rutile stannic oxide, point defect Cr_Sn, charge 0, spin 1, about D2h symmetry, nucleus: Sn with 6 O at 2.05 to 2.11 Å, 3.68 Å from the atom with the most spin, mean of 4 alike
functional: PBEsol on HSE06 geometries
remark: the isotropic part lacks core polarization
isotropic component of the tin-119 hyperfine tensor: -56.2 MHz
¹¹⁹Sn dipolar hyperfine coupling T (A∥ = a_iso + 2T): -2.19 MHz

amorphous InGaZnO4 surface with OH at an areal density of 6.9 nm⁻², C atom (bonded to 3 H and N; one of 8 alike) of intact adsorbed Hf(NMe2)4, adsorption density 0.86 nm⁻²
functional: r2SCAN ΔSCF on r2SCAN+rVV10 geometries
remark: not checked against measurements; one small patch, and a learned potential made the glass; the surface is metastable, as it has a lower form
C 1s binding-energy shift relative to gas-phase Hf(NMe2)4 (C bonded to 3 H and N), averaged over 8 atoms of this kind: -0.49 eV
ground-state (initial-state) contribution to the C 1s binding-energy shift relative to C bonded to 3 H and N in gaseous Hf(NMe2)4, averaged over 8 such atoms: 0.31 eV
ΔE_FS for C 1s relative to C bonded to 3 H and N in gaseous Hf(NMe2)4, mean of 8 such atoms: -0.80 eV